[r2SCAN] CoSc₂IrO₈ (space group Cmmm), iridium-193 Mössbauer spectra: quadrupolar splitting for Ir = -2.97 mm/s, principal EFG component Vzz at the Ir site = -18.0 ×10²¹ V/m², electric field gradient asymmetry η at the iridium nucleus = 0.66
[r2SCAN] CaRh₂IrGa₄ (space group R3̄m), iridium-193 Mössbauer spectra: quadrupolar splitting for Ir = -0.36 mm/s, principal EFG component Vzz at the Ir site = -2.34 ×10²¹ V/m², electric field gradient asymmetry η at the iridium nucleus = 0.00
[r2SCAN] Mn₃Pd₃Au₂ (space group Cmmm), gold-197 Mössbauer spectra: quadrupolar splitting for Au = 1.46 mm/s, principal EFG component Vzz at the Au site = 12.2 ×10²¹ V/m², electric field gradient asymmetry η at the gold nucleus = 0.92
[r2SCAN] Ir2ZnGe (space group P4/mmm), 193Ir Mössbauer spectrum: quadrupolar splitting for Ir = -0.08 mm/s, principal EFG component Vzz at the Ir site = -0.49 ×10²¹ V/m², electric field gradient asymmetry η at the iridium nucleus = 0.00
[r2SCAN] La₂Mg₄IrAu (space group Amm2), gold-197 Mössbauer spectra: quadrupolar splitting for Au = 3.03 mm/s, principal EFG component Vzz at the Au site = 27.0 ×10²¹ V/m², electric field gradient asymmetry η at the gold nucleus = 0.60
[r2SCAN] LiAuO₂ (space group I4₁22), gold-197 Mössbauer spectra: quadrupolar splitting for Au = 2.78 mm/s, principal EFG component Vzz at the Au site = 25.5 ×10²¹ V/m², electric field gradient asymmetry η at the gold nucleus = 0.40
[r2SCAN] Mg2NiAu (space group P4/mmm), 197Au Mössbauer spectrum: quadrupolar splitting for Au = 1.62 mm/s, principal EFG component Vzz at the Au site = 15.2 ×10²¹ V/m², electric field gradient asymmetry η at the gold nucleus = 0.00
[r2SCAN] Au2RhIn (space group P4/mmm), 197Au Mössbauer spectrum: quadrupolar splitting for Au = 1.79 mm/s, principal EFG component Vzz at the Au site = 14.9 ×10²¹ V/m², electric field gradient asymmetry η at the gold nucleus = 0.91
[r2SCAN] Mg₂Ir₂In (space group P4/mbm), iridium-193 Mössbauer spectra: quadrupolar splitting for Ir = 1.48 mm/s, principal EFG component Vzz at the Ir site = 9.58 ×10²¹ V/m², electric field gradient asymmetry η at the iridium nucleus = 0.02
[r2SCAN] Sc3AuZn8 (space group R3m), 197Au Mössbauer spectrum: quadrupolar splitting for Au = -0.04 mm/s, principal EFG component Vzz at the Au site = -0.41 ×10²¹ V/m², electric field gradient asymmetry η at the gold nucleus = 0.00
[r2SCAN] Sr₄Pt₂Au (space group R3̄m), gold-197 Mössbauer spectra: quadrupolar splitting for Au = -0.23 mm/s, principal EFG component Vzz at the Au site = -2.19 ×10²¹ V/m², electric field gradient asymmetry η at the gold nucleus = 0.00
[r2SCAN] BaIr2BP (space group I4mm), 193Ir Mössbauer spectrum: quadrupolar splitting for Ir = 2.57 mm/s, principal EFG component Vzz at the Ir site = 15.2 ×10²¹ V/m², electric field gradient asymmetry η at the iridium nucleus = 0.80
[r²SCAN+rVV10] La₆Au₂PN (space group P2₁/c), gold-197 Mössbauer spectra: quadrupolar splitting for Au = 1.76 mm/s, principal EFG component Vzz at the Au site = 14.6 ×10²¹ V/m², electric field gradient asymmetry η at the gold nucleus = 0.93
[r2SCAN] Ta₃Au (space group P4/mmm), gold-197 Mössbauer spectra: quadrupolar splitting for Au = -1.73 mm/s, principal EFG component Vzz at the Au site = -16.3 ×10²¹ V/m², electric field gradient asymmetry η at the gold nucleus = 0.00
[r²SCAN+rVV10] BaRhAuSb₂ (space group P4/nmm), gold-197 Mössbauer spectra: quadrupolar splitting for Au = -0.96 mm/s, principal EFG component Vzz at the Au site = -9.04 ×10²¹ V/m², electric field gradient asymmetry η at the gold nucleus = 0.00
[r2SCAN] Hf₃RhIr₂Al₃ (space group P6̄2m), iridium-193 Mössbauer spectra: quadrupolar splitting for Ir = 6.56 mm/s, principal EFG component Vzz at the Ir site = 42.5 ×10²¹ V/m², electric field gradient asymmetry η at the iridium nucleus = 0.00